crystal & space group & method & result & expt. \\
\hline
FeZr$_6$Te$_2$ & P$\bar{6}$2m & r2SCAN & density 7.42 g/cm³; energy above competing phases -7 meV/atom; cohesive energy 5.36 eV/atom; states at Fermi level 0.59 per eV per atom & - \\
Sn5O6 & P21/c & r2SCAN+rVV10 & density 6.05 g/cm³; energy above competing phases 38 meV/atom; cohesive energy 4.69 eV/atom & - \\
normal spinel Al$_2$MgO$_4$ & - & r2SCAN+rVV10 & density 3.60 g/cm³; energy above competing phases -33 meV/atom; cohesive energy 6.26 eV/atom & density 3.6 g/cm³ (spinel, 298 K), cohesive energy 6.101 eV per atom \\
Hf$_4$CO & P2$_1$/c & r2SCAN & density 13.07 g/cm³; energy above competing phases 62 meV/atom; cohesive energy 7.28 eV/atom; states at Fermi level 0.31 per eV per atom & - \\